Within PBEsol, rhombohedral RbIF$_6$ (space group R$\bar{3}$m) is found to have an E$_{onset}$ (α = 10 μm⁻¹) of 3.890 eV, a reflectance at 589 nm of 7.599 %, a RI at 589 nm of 1.761, an imaginary part of the refractive index at 589 nm of 0.000, a RI at 193 nm of 1.938 and an imaginary part of the refractive index at 193 nm of 0.790. Zr4GaB (space group P4/mcc) was studied in PET-OMAD-S (machine-learned potential), where its V/N equals 17.8 Å³ per atom. monoclinic Cs$_4$HfO$_4$ (space group C2/m) was studied in PBEsol, where its CBM effective mass equals 0.69 m₀. tetragonal TiNb$_2$Mn$_3$ (space group P4/mmm) (+3.6% [001] uniaxial strain) was studied in LDA+SOC, where its magnetic moment equals 0.00 μ_B/atom.